Calculated properties

Formula; Symmetry; Method; Lightness in the CIE L*a*b* color space; Colour parameter a*; CIE b*; Chroma in the CIE L*a*b* colour space
Ca4PdAl3; Pmm2, no. 25; r2SCAN; 82; 2; 1; 3
La2RhPt3Al4; P-4m2, no. 115; r2SCAN; 77; 0.00; 4; 4
Pu3CSb; Pm-3m, no. 221; r2SCAN; 72; 1; 8; 8
SrPd2SbAs; P4/nmm, no. 129; r2SCAN; 80; -2; 30; 30